HSE06 hybrid DFT run on YInSe₂ (R3m, No. 160), neutral Y vacancy, supercell size: 28 atoms finished: calculated widest band gap in the vicinity of the Fermi level = 0.806 eV, calculated occupied-unoccupied gap = 0.000 eV